First-principles data

ZrMn6Sn4P2 (P6/mmm) was studied in r2SCAN, where its net magnetic moment equals 0.0 μB per atom.

Within r2SCAN+rVV10, C$_3$Sb (P-3m1) is found to have a net magnetic moment of 0.0 μB per atom.

BaMg$_3$Zn$_2$ (P6/mmm) was studied in r2SCAN, where its net magnetic moment equals 0.0 μB per atom.

cubic Rb$_2$TiF$_6$ was studied in r2SCAN+rVV10, where its net magnetic moment equals 0.0 μB per atom.

Within r2SCAN+U, MnTi$_6$TeO$_{16}$ (Fmmm) (remark: the magnetic order is undecided) is found to have a net magnetic moment of 0.0 μB per atom.

FrAg$_3$S$_2$ (P-3m1) was studied in HSEsol, where its net magnetic moment equals 0.0 μB per atom.

RbGdS2 (R-3m) was studied in r2SCAN, where its net magnetic moment equals 0.0 μB per atom.

BeNaBP2 (I-4m2) was studied in r2SCAN, where its net magnetic moment equals 0.0 μB per atom.

Within PBE, K$_2$NaGaF$_6$ (Fm-3m) is found to have a net magnetic moment of 0.0 μB per atom.

Cs$_2$YbMgF$_6$ (Fm-3m) was studied in PBE, where its net magnetic moment equals 0.0 μB per atom.

Within r2SCAN, MnRe3C (P3m1) is found to have a net magnetic moment of 0.0 μB per atom.

LiMn$_2$Ge$_2$ (I4/mmm) was studied in r2SCAN, where its net magnetic moment equals 0.0 μB per atom.

Within r2SCAN, scheelite-type AgTcO$_4$ is found to have a net magnetic moment of 0.0 μB per atom.

In experiments on NiFeVO4 (spinel, Fd-3m), the saturation moment per atom is 0.1 μB (0 K). NiFeVO$_4$ (Cm) was studied in r2SCAN+U, where its net magnetic moment equals 0.4 μB per atom.

Measurements on FeF2 (amorphous) find a saturation moment per atom of 1.3 μB (film, approximate; saturated at high field, below 21 K, magnetization). Within PBE, rutile FeF2 (P42/mnm) is found to have a net magnetic moment of 0.0 μB per atom.

Li2GeN2 (P21/c) was studied in r2SCAN+rVV10, where its net magnetic moment equals 0.0 μB per atom.

MgCoGa$_2$ (Cmcm) was studied in r2SCAN, where its net magnetic moment equals 0.0 μB per atom.

NaInS (P4/nmm) was studied in r2SCAN, where its net magnetic moment equals 0.0 μB per atom.

Ti$_7$N$_3$ (R3m) was studied in r2SCAN, where its net magnetic moment equals 0.0 μB per atom.

CdMnWI7 (C2/m) was studied in r2SCAN+U+rVV10, where its net magnetic moment equals 0.0 μB per atom.

GdTa$_4$C$_5$ (I4/m) was studied in r2SCAN, where its net magnetic moment equals 0.0 μB per atom.

Within r2SCAN, GdRuBe4 (P-6m2) is found to have a net magnetic moment of 1.3 μB per atom.

Sr$_2$CaSnS$_4$ (P2/m) was studied in r2SCAN+rVV10, where its net magnetic moment equals 0.0 μB per atom.

Within r2SCAN, CsCo$_2$ClF$_5$ (Cc) is found to have a net magnetic moment of 0.0 μB per atom.

Within r2SCAN+D4, LiBiO$_2$ (P4/nmm) is found to have a net magnetic moment of 0.0 μB per atom.

Within r2SCAN, AlBO$_3$ (Cc) is found to have a net magnetic moment of 0.0 μB per atom.

GeAs (R3m) was studied in r2SCAN+D4, where its net magnetic moment equals 0.0 μB per atom.

Within r2SCAN, TlLaBr$_4$ (R-3m) is found to have a net magnetic moment of 0.0 μB per atom.

Within r2SCAN+rVV10, LuAgSe2 (P-421m) is found to have a net magnetic moment of 0.0 μB per atom.

Sb$_2$Te$_2$Se (P-3m1) was studied in r2SCAN+D4, where its net magnetic moment equals 0.0 μB per atom.

monoclinic ErNiO$_3$ was studied in r2SCAN+U (remark: 4f moments left out), where its net magnetic moment equals 0.2 μB per atom.

YNiTl$_2$ (Cmcm) was studied in r2SCAN, where its net magnetic moment equals 0.0 μB per atom.